DFT results

crystal, system, functional, remark, shortest distance from the molecule's C to the surface's Mo [Å], height of the precursor's Mo above the undisturbed layer's top heavy atom [Å], net Bader charge of the adsorbed molecule [e]
clean Mo(110), "tricarbonyl(cycloheptatriene)molybdenum adsorbed on a full inhibitor layer of trimethoxy(propyl)silane (bound by Si(nPr)(OMe)3 → SiC5H13O2* + CH2O* + ½ H2; 2.0 per nm²), less one molecule per cell,, 1.54 nm² supercell", r2SCAN+rVV10, a structure isn't fully relaxed, 2.26, -1.1, -1.66